rev-vdW-DF2 gives the reaction MoOCl4* → MoOCl3* + Cl* on Si-terminated tetragonal MoSi2(112) precovered with 7.3 H per nm² (1.24 nm² cell) (remark: the saddle has no imaginary mode on a rigid slab; the surface itself rearranges; the layer rearranges into a higher form than its reference, and a lower one may exist) a stretched Mo-Cl bond length in the TS geometry (bond breaking) of 3.37 angstrom, a total net Bader charge of the adsorbed species in the TS geometry of -1.69 e and a ZPE correction to the forward barrier of -0.01 eV.